According to r²SCAN+rVV10, NiBr2(0001) with a PdTe2(0001) overlayer (remark: this method failed a lab check: work of separation) has a work of separation of 0.24 J/m2.
At the r²SCAN+rVV10 level, ScPt3(111) with a NbPd3(112) overlayer shows a work of separation of 4.49 J/m2, a shortest film–substrate distance of 2.68 Å and a work function difference (NbPd3 minus ScPt3) of -0.03 eV.